First-principles data

r2SCAN meta-GGA predicts that O vacancy with added N near the amorphous SiO2/amorphous InGaZnO4 interface (0.8 Å into the amorphous InGaZnO4 from interface 1) (remark: one site in one model; one charge is only metastable; the glass itself may hold the carrier; includes a wider rearrangement of the stack; an unsure charge correction; the same calculation in HSE06 missed its lab check) has a +5/+4 CTL referenced to the VBM of amorphous InGaZnO4 of 2.01 eV.
r2SCAN meta-GGA predicts that N substituting for O near the a-Al2O3/a-InGaZnO4 interface (2.7 Å into the amorphous InGaZnO4 from interface 2, at a site bonded to 1 Ga + 2 In + 1 Zn) (remark: one site in one model; the glass itself may hold the carrier; the defect moves or rebonds away from this site; not converged with the cell's size; an unsure charge correction; the same calculation in HSE06 missed its lab check) has a +5/+4 CTL referenced to the VBM of amorphous InGaZnO4 of 0.49 eV.
r2SCAN meta-GGA gives an O vacancy with added S near the interface of amorphous HfO2 on amorphous InGaZnO4 (0.8 Å into the amorphous InGaZnO4 from interface 1) (remark: one site in one model; a metastable level in HSE06; the glass itself may hold the carrier; the passivant doesn't stay bonded at the defect; includes a wider rearrangement of the stack; an unsure charge correction; the same calculation in HSE06 missed its lab check) a +6/+5 CTL referenced to the VBM of amorphous InGaZnO4 of 0.65 eV and a +5/+4 CTL referenced to the VBM of amorphous InGaZnO4 of 0.79 eV.